DFT (LDA) gives cubic Mg₃NBi [Pm3̄m, #221] a hole mass (harmonic mean over directions) of 0.130 m_e.
DFT-r2SCAN predicts that orthorhombic SrAg₂SiS₄ [I222, #23] has a hole mass (harmonic mean over directions) of 0.426 m_e.
GAM predicts that hexagonal KCdP [P6₃/mmc, #194] has a hole mass (harmonic mean over directions) of 0.121 m_e, a shear modulus (Hill average) of 18.38 GPa, a Young's modulus (Hill average) of 45.02 GPa, an elastic constant C11 of 82.12 GPa and an elastic constant C12 of 28.41 GPa.
r2SCAN-L predicts that trigonal RbCdYBr₆ [P312, #149] (remark: doubtful) has a hole mass (harmonic mean over directions) of 3.371 m_e.
DFT-PBEsol predicts that hexagonal Ca₃GaAsO₃ [P6₃/mmc, #194] has a hole mass (harmonic mean over directions) of 0.529 m_e.
SOGGA predicts that orthorhombic silver dicyanamide [Cmcm, #63] (remark: doubtful) has a hole mass (harmonic mean over directions) of 1.159 m_e.
AM05 gives monoclinic Ag₂Ga₂S₃Te [C2, #5] a hole mass (harmonic mean over directions) of 0.267 m_e.
r2SCAN+D3(BJ) gives rhombohedral HfSn₂S₆ [R3̄, #148] a hole mass (harmonic mean over directions) of 0.717 m_e.
BEEF-vdW predicts that monoclinic WMo₂SSe₅ [Cm, #8] has a hole mass (harmonic mean over directions) of 1.143 m_e.
DFT-PBEsol gives tetragonal lithium thiogallate [P4̄m2, #115] (remark: doubtful) a hole mass (harmonic mean over directions) of 0.642 m_e.
LAK predicts that CaBe5As4 [P-3m1] has a hole mass (harmonic mean over directions) of 0.311 m_e.
r2SCAN+D4 gives BaCa2I4Br2 [C2] (remark: doubtful) a hole mass (harmonic mean over directions) of 2.265 m_e.
DFT (LDA) predicts that orthorhombic Cd₃SeSTe [C222₁, #20] has a hole mass (harmonic mean over directions) of 0.125 m_e, a shear modulus (Hill average) of 16.22 GPa, a Young's modulus (Hill average) of 44.25 GPa, a highest zone-centre vibration of the computed cell of 273.4 cm⁻¹, a Poisson's ratio (Hill average) of 0.364 and a longitudinal speed of sound in a polycrystal of 3.673 km/s.
r2SCAN+rVV10 gives orthorhombic KBa₂SbO₅ [Immm, #71] (remark: doubtful) a hole mass (harmonic mean over directions) of 3.491 m_e.
DFT-r2SCAN predicts that MgBe2HgTe4 [P-42m] has a hole mass (harmonic mean over directions) of 0.259 m_e and a highest zone-centre vibration of the computed cell of 444.3 cm⁻¹.
BEEF-vdW gives monoclinic SiSTe [P2₁/c, #14] a hole mass (harmonic mean over directions) of 1.910 m_e.
DFT-r2SCAN predicts that trigonal RbAlSbH [P3m1, #156] (remark: doubtful) has a hole mass (harmonic mean over directions) of 0.263 m_e.
r2SCAN+D3(BJ) gives Cs3RbSe2 [P-4m2] a hole mass (harmonic mean over directions) of 2.064 m_e.
DFT-PBEsol predicts that trigonal SrSc₂ZrO₆ [P3̄m1, #164] (remark: doubtful) has a hole mass (harmonic mean over directions) of 1.734 m_e.
DFT-PBEsol gives trigonal YAgSeS [P3m1, #156] (m/n superlattice, m = 1, n = 1) a hole mass (harmonic mean over directions) of 0.360 m_e, a shear modulus (Hill average) of 18.06 GPa, a Young's modulus (Hill average) of 49.72 GPa, an elastic constant C11 of 108.3 GPa, an elastic constant C12 of 46.72 GPa and an elastic constant C13 of 47.31 GPa.
TM predicts that orthorhombic Sc₄GaAlN₆ [Amm2, #38] has a hole mass (harmonic mean over directions) of 0.342 m_e.
DFT-PBEsol predicts that orthorhombic K₃RbBr₄ [Cmmm, #65] has a hole mass (harmonic mean over directions) of 1.279 m_e, a shear modulus (Hill average) of 7.79 GPa, a Young's modulus (Hill average) of 19.91 GPa, a Poisson's ratio (Hill average) of 0.279 and a longitudinal speed of sound in a polycrystal of 2.917 km/s.
DFT-PBEsol gives tetragonal Na₂TeCl₂Br₄ [I4/m, #87] a hole mass (harmonic mean over directions) of 1.413 m_e.
optPBE-vdW gives monoclinic YScCu₂Te₄ [P2/m, #10] (remark: doubtful: the gap is so narrow that the bands may be inverted) a hole mass (harmonic mean over directions) of 0.295 m_e.
r2SCAN+D3(BJ)-ATM gives monoclinic AlGaS₃ [Cc, #9] a hole mass (harmonic mean over directions) of 1.508 m_e.
DFT-r2SCAN predicts that BaSr2I6 [R-3m] has a hole mass (harmonic mean over directions) of 0.816 m_e.
vdW-DF-cx gives tetragonal Ba₄PBiO [I4mm, #107] a hole mass (harmonic mean over directions) of 0.243 m_e, a shear modulus (Hill average) of 18.55 GPa, a Young's modulus (Hill average) of 48.12 GPa, an elastic constant C11 of 64.39 GPa and an elastic constant C12 of 32.10 GPa.
optB86b-vdW gives Lu4Cu4O4SSe3 [P4mm] a hole mass (harmonic mean over directions) of 0.514 m_e.
DFT-r2SCAN gives triclinic NaAuHPS₄ [P1, #1] a hole mass (harmonic mean over directions) of 1.917 m_e and a highest zone-centre vibration of the computed cell of 2573 cm⁻¹.
DFT-r2SCAN predicts that orthorhombic RbKCsTiOF₅ [Imm2, #44] (remark: doubtful) has a hole mass (harmonic mean over directions) of 4.330 m_e.
DFT-r2SCAN predicts that Ta3VPt4Al4 [P-43m] has a hole mass (harmonic mean over directions) of 0.238 m_e, a highest zone-centre vibration of the computed cell of 334.7 cm⁻¹ and an energy of mixing from TaPtAl and VPtAl in the F-43m structure of 11.10 meV/atom.
TASK predicts that tetragonal beryllium selenate [I4̄, #82] (remark: doubtful) has a hole mass (harmonic mean over directions) of 3.396 m_e.